formula & symmetry & observed & functional & remark & result \\
\hline
MnZn3 & Pm-3m & - & MACE-MPA-0 (machine-learned potential) & not the ground state & shear modulus (Hill average) 45.53 GPa; Young's modulus (Hill average) 116.8 GPa; elastic constant C11 123.7 GPa; elastic constant C12 72.60 GPa; elastic constant C44 66.98 GPa; Poisson's ratio (Hill average) 0.283 \\
face-centered cubic Au & - & shear modulus = 27 GPa (polycrystal, pure, annealed), Young's modulus = 78 GPa (isotropic), C11 = 186 GPa (fcc, single crystal, 298 K), C12 = 163.1 GPa (fcc, 300 K), C44 = 42 GPa (fcc, 298 K) & MACE-MPA-0 (machine-learned potential) & - & shear modulus (Hill average) 19.48 GPa; Young's modulus (Hill average) 55.76 GPa; elastic constant C11 151.0 GPa; elastic constant C12 127.2 GPa; elastic constant C44 27.16 GPa \\